## interstitial H defect in the near-interface region of an Al$_2$O$_3$/4H-SiC(0001) stack, 5.1 Å into 4H-SiC from interface 2, C face (000$\bar{1}$) of 4H-SiC against Al$_2$O$_3$, bonded to 1 C + 1 Si at charge +1 and to 3 Si at charge -1
DFT (r2SCAN) results
remark: one site in one model; the same calculation in HSE06 missed its lab check
position of the +1/-1 charge transition level relative to the valence-band maximum of 4H-SiC: 1.35 eV

## P on Si's site with added H near the interface of nitrided SiO2 on the polar faces of 4H-SiC, 5.8 Å inside 4H-SiC at interface 1 with nitrided SiO$_2$ (Si face, (0001))
HISS results
remark: one site in one model; a metastable level in HSE06; the same calculation in HSE06 missed its lab check
position of the +1/0 charge transition level relative to the valence-band maximum of 4H-SiC: 1.51 eV